DFT results

Crystal; Symmetry; System; Method; Remark; "Relative energy (above r2SCAN's most stable site, which has I next to 5 Ni and 3 Si, one Si atom moved from its own site to a site of Ni, host Ni displaced off the lattice sites; without zero-point energy) [eV]"
nickel monosilicide; Pnma; I_i center, metastable kick-out configuration, I on an Si site, neighbours 5 Ni and 4 Si, displaced Si forms an Si-on-Ni antisite, Ni relaxed off-lattice, 0.26 Å from nearest ideal Si site; PBEsol on rescaled r²SCAN geometries; "not checked against measurements; the lowest interstitial has a host atom off its site, which may take a high barrier to reach; the small cell strains the interstitial, raising its energy"; 0.14